Nb₃W₃Mo₃Mn₂Fe in Imm2, #44 | SevenNet-0 (machine-learned potential) | E_f: -0.05 eV/atom
CaMg2S3 in Immm | r2SCAN | effective mass of electrons: 0.46 m₀
wurtz-stannite Ag₂ZnSiS₄, +1% biaxial strain parallel to (001) | r2SCAN | cell parameter a: 7.396 angstrom | lattice constant b: 7.115 angstrom | lattice constant c: 6.394 angstrom | calculated density: 4.318 g cm⁻³ | ⟨d_NN⟩: 2.261 angstrom | smallest first-neighbour distance of sulfur: 2.126 angstrom; vs expt.: unstrained Ag2ZnSiS4 (monoclinic, Pc): density = 4.366 g/cm³ (calculated from X-ray cell)
antiperovskite Sr₃SnO | HSE12 | theoretical direct band gap: 0.385 eV
Cu4TiTe2S2 in Fmm2 | HISS | incompressibility: 51 GPa
Hf₂SnSSe₅ in Cm, #8, uniaxial strain ε = +2% along [010] | r²SCAN+D3(BJ) | theoretical band-gap energy: 0.25 eV
Pt5Mg in P4/mmm, on the lattice of Pt5Ag | r2SCAN (remark: without LO-TO splitting) | highest optical phonon frequency at Γ: 283 1/cm
Ba3W2N6 in I4/mmm | r2SCAN (remark: without LO-TO splitting) | highest optical phonon frequency at Γ: 872 1/cm